Calculated properties

* TaO2 (Pbca): r2SCAN meta-GGA shear elastic modulus 103 GPa, E 268 GPa, Poisson's ratio 0.30, D_calc 10.2 g/cc, bulk modulus 216 GPa, universal elastic anisotropy (AU) 1.2; vs experiment: TaO2 (phase not stated): density 10 g/cm³ (tetragonal)
* Gd(C2O4)Cl·3H2O (P21/c): r2SCAN+rVV10 effective mass of electrons 7.40 m_0
* AgMg6Pd2 (#164): r2SCAN meta-GGA maximum ρλ over the transport axes 10.8 ×10⁻¹⁶ Ω m²
* Bi2O6Os (#2): r2SCAN meta-GGA minimum Os–O interatomic distance 1.88 Å, minimum Bi–O interatomic distance 2.22 Å
* C14H8Mn2MoN12 (#2): r2SCAN+rVV10 average QTAIM atomic volume of Mn 12.2 Å³, average QTAIM atomic volume of Mo 10.4 Å³, average QTAIM atomic volume of C 9.9 Å³, average QTAIM atomic volume of N 18.8 Å³, average QTAIM atomic volume of H 5.5 Å³
* AuGaTe2 (#1): r2SCAN+rVV10 minimum Au–Ga interatomic distance 2.51 Å, minimum Ga–Te interatomic distance 2.58 Å
* IKO6Sb4 (#191): r2SCAN meta-GGA ΔE(VB1–VB2) 0.65 eV
* Al7Th2 (#55): r2SCAN meta-GGA Re εr at 633 nm wavelength -15, dielectric loss factor ε″ at 633 nm wavelength 38
* Cl8Ga2Tl (#12): r2SCAN+rVV10 magnitude of the Tl spin magnetic moment with spin-orbit coupling 0.25 Bohr magnetons
* Sc4InGa3 (Pmm2): r2SCAN meta-GGA magnetic moment per atom 0.07 μB per atom
* langasite Ba3Fe3NbO14Si2: r2SCAN+U Curie-Weiss temperature θCW -128 K; vs experiment: Curie-Weiss temperature -180 K
* Ga2PSb (#115): r2SCAN+rVV10 E_above_hull 77 meV/atom, cohesive energy Ec 3.39 eV atom⁻¹, D_calc 5.05 g/cc, E_form (SOC) -0.284 eV atom⁻¹